Formula, Space group, Functional, E_above_hull [meV/atom], Cohesion energy [eV/atom], Calculated density [g/cm3]
Rb4As2S5, Cm, r2SCAN+rVV10, 34, 3.24, 3.01